DFT results

the reaction CH3C* + O* → CH2C* + OH* on Ru(10-15) was studied in rev-vdW-DF2 (remark: this method missed its lab check), where its activation barrier from the separately adsorbed reactants equals 1.12 eV. Within r²SCAN+rVV10//rev-vdW-DF2, HCOOH* + O* → HCOO* + OH* on Mo(111) (remark: the same calculation in rev-vdW-DF2 missed its lab check) is found to have an activation barrier from the separately adsorbed reactants of 0.03 eV.